reaction Ru(cyclo[CH2CHCHCHCHCH])(PhEt)* → Ru(PhEt)* + cyclo[CH2CHCHCHCHCH]* on Ru(0001), PhEt: ethylbenzene | RPBE//rev-vdW-DF2 (remark: the saddle has no imaginary mode on a rigid slab; the barrier may be far too high, as the path may not begin at the reactant's lowest pose; DFT didn't follow the whole path) | activation energy from the adsorbed reactant 0.91 eV
SiH2I(ads) → SiH2(ads) + I(ads) on the Mo(321) surface | r²SCAN+rVV10//rev-vdW-DF2 (remark: the same calculation in rev-vdW-DF2 missed its lab check; the saddle is mainly another motion than the bond's breaking) | activation energy from the adsorbed reactant 0.17 eV